Computed values

Formula & Symmetry & Case & Functional & Remark & Result & measured \\
\hline
2H-GaAs & - & -0.75% axial strain in the [0001] direction & HSE06@PBE & - & calculated min. direct gap 1.198 eV & unstrained GaAs (cubic, F-43m): band gap 1.4 eV (298 K) \\
Ba2Zr2N3F3 & P-4m2 & - & DFT-PBE & - & lattice parameter along the a axis 4.273 Å; cell length c 8.852 Å; ρ 5.713 g/cm^3; average nearest-neighbor distance ⟨d$_{NN}$⟩ 2.312 Å & - \\
CuMg & Pm-3m & - & DFT (r2SCAN) & - & mean atomic volume 15.3 Å3/atom & - \\
Au2 In5 & I4/mmm, no. 139 & under an applied pressure of 8 GPa & optB88-vdW & doubtful & DOS near E$_F$ (about ±0.2 eV) 0.385 states/eV per atom & - \\